DFT results

Calculations on Mg5SSe4 [R3m] with r2SCAN-L yield an average electron effective mass of 0.23 m_0.
Calculations on rhombohedral VYN$_2$ [R$\bar{3}$m] with PET-OMAD-S (machine-learned potential) yield a bulk elastic modulus of 230 GPa.
Calculations on Li2SiTeO6 [R3] with DFT (PBEsol) yield an average electron effective mass of 0.65 m_0.
Calculations on triclinic CaSrSb$_4$ [P$\bar{1}$] (-0.5% biaxial strain parallel to (001)) with r2SCAN meta-GGA yield a cell parameter a of 6.429 Å, a lattice parameter b of 6.446 Å, a unit-cell parameter c of 9.340 Å, a density ρ of 5.503 g cm⁻³, an average nearest-neighbour interatomic distance of 3.042 Å and a shortest bond length from Ca to its first coordination sphere of 3.320 Å.
Calculations on B3 beryllium selenide (under 10 GPa pressure) with r2SCAN meta-GGA yield a cell parameter a of 4.988 Å, a density ρ of 4.709 g cm⁻³, an average nearest-neighbour interatomic distance of 2.160 Å, a shortest bond length from Be to its first coordination sphere of 2.160 Å, a largest Be–ligand distance in the first coordination shell of 2.160 Å and a volumetric change of -9.783 %. Experiment gives BeSe (cF8, F-43m) at ambient pressure a = 5.14 Å. Experiment gives BeSe (sphalerite, F-43m) at ambient pressure a density of 4.315 g/cm³.
Calculations on HfTiGe4 [Amm2] with PET-OMat-S (machine-learned potential) yield a Hill-averaged shear modulus G$_H$ of 60.62 GPa, a Young's modulus E in the Hill approximation of 152.4 GPa, a Poisson's ratio from the Hill-averaged bulk and shear moduli of 0.257, a longitudinal wave velocity of the polycrystalline aggregate of 4.731 km/s, a transverse acoustic velocity v$_T$ in polycrystalline form of 2.706 km/s and a Debye temperature from elastic constants of 346.2 K.
With r2SCAN+rVV10, we obtain for rhombohedral Ge$_2$BiSbTe$_5$ [R3m] a mean atomic volume of 31.1 A^3/atom.
With HSE06 hybrid DFT, we obtain for orthorhombic GeSi$_3$C$_3$Sn [Pmm2] (remark: doubtful: it includes the strain energy of another functional's geometry) an E$_{form}$ of 0.17 eV atom⁻¹.